{"formula": "Sn4TeS3Se4", "sg": "P3m1", "case": "sheet, 2 layers", "xc": "revPBE+D3(BJ)", "calculated band gap [eV]": 0.50}
{"formula": "Ga3PO7", "sg": "R3m", "xc": "hybrid DFT (HSE06)", "calculated band gap [eV]": 5.70}
{"formula": "molybdenum", "case": "(110) film, around 9 angstroms thick, outermost molybdenum swapped out for titanium", "xc": "DFT (PBE)", "calculated band gap [eV]": 0.00}
{"formula": "Cd2Zn2Se3Te", "sg": "Cm", "case": "(010) surface, 10.5 Å film", "xc": "PBE+D3", "calculated band gap [eV]": 1.48}